DFT results

We ran r2SCAN+rVV10 on LaRuIrB2 (space group I-4m2) and found that its enthalpy of formation is -0.67 eV per atom. We ran r2SCAN+D3(BJ) on Cs2Na2SeTe (space group P4mm) and found that its enthalpy of formation is -1.29 eV per atom. When Ti2WSi2 (space group P4/mbm) is calculated with r2SCAN, the enthalpy of formation is -0.71 eV per atom. We ran LDA on VCl3 (space group R-3c) and found that its enthalpy of formation is -1.46 eV per atom. As measured, VCl3 (R-3) has a formation enthalpy of -573 kJ/mol (298 K). We ran LDA on FeTaSe3 (space group P21/m) (remark: not the ground state; doubtful: it includes the strain energy of another functional's geometry) and found that its enthalpy of formation is -0.49 eV per atom. When MgZrZn2 (space group P4/mmm) is calculated with r2SCAN+SOC, the enthalpy of formation is -0.22 eV per atom. We ran MACE-MPA-0+D3(BJ) (machine-learned potential) on LiHfNO (space group Pmmn) and found that its enthalpy of formation is -2.43 eV per atom. When In2As (space group P63/mmc) is calculated with MACE-MPA-0 (machine-learned potential), the enthalpy of formation is 0.04 eV per atom. When CaNiMnGe2 (space group I-4m2) is calculated with PBEsol, the enthalpy of formation is -0.46 eV per atom. When BeHg3S4 (space group I-42m) is calculated with r2SCAN, the enthalpy of formation is -0.46 eV per atom. We ran r2SCAN+D3(BJ) on Na2ClI (space group I-42d) (remark: doubtful: it includes the strain energy of another functional's geometry) and found that its enthalpy of formation is -1.79 eV per atom. When GeBiTe2Se (space group C2) is calculated with r2SCAN+D3(BJ), the enthalpy of formation is -0.24 eV per atom. We ran HSE06 on Sn4Se5S3 (space group Cm) and found that its enthalpy of formation is -0.39 eV per atom. We ran HSE06 on MgCu2GeSeTe3 (space group Cm) and found that its enthalpy of formation is -0.45 eV per atom. When Sr4Cd (space group Pm-3m) is calculated with vdW-DF2, the enthalpy of formation is -0.06 eV per atom. When MgTl2Se4 (space group P-42m) is calculated with PBEsol, the enthalpy of formation is -0.43 eV per atom. When Ba2Zn3 (space group Immm) is calculated with r2SCAN+D4 (remark: doubtful: it includes the strain energy of another functional's geometry), the enthalpy of formation is -0.19 eV per atom. We ran r2SCAN on K2CaTa2O7 (space group I4/mmm) and found that its enthalpy of formation is -2.97 eV per atom. When YMoB4 (space group P6/mmm) is calculated with PET-OMat-S (machine-learned potential), the enthalpy of formation is -0.50 eV per atom. We ran SevenNet-l3i5+D3(BJ) (machine-learned potential) on InGaAlP2As (space group Cm) and found that its enthalpy of formation is -0.36 eV per atom. We ran r2SCAN+D3(BJ) on Zr2SnS2Se4 (space group P3m1) and found that its enthalpy of formation is -1.27 eV per atom. We ran PBEsol on TiPd5Si4 (space group P4/mmm) and found that its enthalpy of formation is -0.43 eV per atom. When SrCaCu4Si4 (space group Cmmm) is calculated with PET-OMAD-S (machine-learned potential), the enthalpy of formation is -0.43 eV per atom. We ran PBEsol on Pb3O4 (space group Pbam) and found that its enthalpy of formation is -1.04 eV per atom. As measured, Pb3O4 (P42/mbc) has a formation enthalpy of -718.4 kJ/mol, or -1.064 eV/atom (298.15 K). We ran SevenNet-0+D3(BJ) (machine-learned potential) on LiRbHgTe (space group F-43m) and found that its enthalpy of formation is -0.52 eV per atom. We ran PBEsol on Pb2HfSe4 (space group I4/mmm) and found that its enthalpy of formation is -0.62 eV per atom. We ran HSE06 on AlGa3S4Te2 (space group Cm) and found that its enthalpy of formation is -0.76 eV per atom. When Ba2Se3S (space group P1) is calculated with MACE-MPA-0 (machine-learned potential), the enthalpy of formation is -1.39 eV per atom. When Hf5ScRu4Ga2 (space group I4/mmm) is calculated with OFR2, the enthalpy of formation is -0.65 eV per atom. When CdZnHg2Se3Te (space group Cm) is calculated with PET-OMAD-S (machine-learned potential), the enthalpy of formation is -0.34 eV per atom. When V5Ge (space group Cmmm) is calculated with HSE06 (remark: doubtful: it includes the strain energy of another functional's geometry), the enthalpy of formation is -0.29 eV per atom. When Mg4Te3S (space group Cm) is calculated with PET-MAD-S 1.6 (machine-learned potential), the enthalpy of formation is -1.19 eV per atom.